{"formula": "Pb5NiHo", "sg": "Cmcm", "xc": "r²SCAN", "volume [Å³ per atom]": 26.2}
{"formula": "Ni5FeGe3", "sg": "Pnma", "xc": "r²SCAN", "net magnetic moment [μB per atom]": 0.00}
{"formula": "MoCaSrO5", "sg": "P21/c", "xc": "r²SCAN", "formation energy [eV per atom]": -2.78}
{"formula": "PtAcPO", "sg": "P4/nmm", "case": "without spin polarization", "xc": "r2SCAN+rVV10", "volume [Å³ per atom]": 19.1}
{"formula": "Sn2Ir11RhSc2B2", "sg": "P4mm", "xc": "r²SCAN", "shear modulus [GPa]": 131, "Young's modulus [GPa]": 337}
{"formula": "Mn2VLa", "sg": "P4/nmm", "xc": "r²SCAN", "remark": "the magnetic order is undecided", "largest atomic moment [μB]": 3.91, "magnetisation [T]": 0.11, "size of the spin polarisation at Fermi level [%]": 26}
{"formula": "germanium nitride", "sg": "Pnma", "xc": "r²SCAN", "volume [Å³ per atom]": 10.2}
{"formula": "Mn2Li2GeO5", "sg": "P21", "xc": "r²SCAN", "bulk modulus [GPa]": 86}
{"formula": "potassium germyl", "sg": "Pnma", "xc": "r2SCANh", "theoretical band gap [eV]": 3.45}
{"formula": "Ba4HfIr2O12", "sg": "R-3m", "xc": "r²SCAN", "remark": "the magnetic order is undecided", "net magnetic moment [μB per atom]": 0.00}
{"formula": "iron(II) sulfide", "sg": "Fmmm", "case": "double counting: fixed, bands: r2scan, kelvin: 600", "xc": "r2SCAN+DMFT at 600 K with a fixed double counting", "magnetic ions' share of the states at the poorer edge of the gap by DMFT, taken as 0 if there is no gap or a wide band sets it [%]": 0.00}
{"formula": "Co3ScB2", "sg": "P6/mmm", "xc": "r²SCAN", "formation energy [eV per atom]": -0.46}
{"formula": "BeMn3Nb2 (01-12) surface", "sg": "R-3m", "case": "without spin polarization", "xc": "PBEsol", "surface energy [J/m²]": 3.17}
{"formula": "Fe5Si2B", "sg": "I4/mcm", "xc": "r²SCAN", "net magnetic moment [μB per atom]": 0.00}
{"formula": "B7Se3", "sg": "C2/m", "xc": "r2SCAN+rVV10", "volume [Å³ per atom]": 14.1}
{"formula": "Ga2La2O3", "sg": "P-3m1", "case": "without spin polarization", "xc": "r²SCAN", "density [g/cm³]": 6.42, "cohesive energy [eV/atom]": 5.56, "states at Fermi level [per eV per atom]": 0.116}
{"formula": "beta-Al9Mn3Si", "xc": "r²SCAN", "formation energy [eV per atom]": -0.23}
{"formula": "TaAl2O5", "sg": "R-3m", "xc": "r²SCAN", "theoretical band gap [eV]": 0.00}
{"formula": "copper pyrophosphate", "sg": "Fdd2", "xc": "r²SCAN", "net magnetic moment [μB per atom]": 0.00}
{"formula": "OsTi2Sr2KO9", "sg": "P-3m1", "xc": "r2SCAN+U", "bulk modulus [GPa]": 188}
{"formula": "Na2K3SiP3 (101) surface", "sg": "P21/c", "xc": "r²SCAN", "surface energy [J/m²]": 0.26}
{"formula": "Be2Co3V", "sg": "P-3m1", "xc": "r²SCAN", "formation energy [eV per atom]": -0.22}
{"formula": "MgB4O7", "sg": "Cc", "xc": "r2SCAN+rVV10", "density [g/cm³]": 2.67, "cohesive energy [eV/atom]": 6.58}
{"formula": "AlFe3NbSc", "sg": "R3m", "xc": "r²SCAN", "volume [Å³ per atom]": 14.5}
{"formula": "TaN", "sg": "P-62m", "case": "(11-22) surface", "xc": "r²SCAN", "surface energy [J/m²]": 2.72}
{"formula": "VAlBO5", "sg": "P21/c", "xc": "r2SCAN+U", "largest atomic moment [μB]": 0.74, "magnetisation [T]": 0.14, "lead of parallel spins over the best other order [meV per magnetic atom]": 2}
{"formula": "CuZnGaS3", "sg": "P21", "case": "(101) surface", "xc": "r²SCAN", "surface energy [J/m²]": 0.39}
{"formula": "ZrNbMoS5", "sg": "Cm", "xc": "r2SCAN+rVV10", "theoretical least direct gap [eV]": 0.52}
{"formula": "Ni4CoZr", "sg": "F-43m", "xc": "r²SCAN", "bulk modulus [GPa]": 194}
{"formula": "Ir3U2Si", "sg": "P63/mmc", "xc": "r²SCAN", "volume [Å³ per atom]": 17.1}
{"formula": "Hf2GeO2", "sg": "P-1", "xc": "r²SCAN", "formation energy [eV per atom]": -2.47}
{"formula": "AgPd5Ni3", "sg": "I4mm", "xc": "PBEsol", "bulk modulus [GPa]": 193}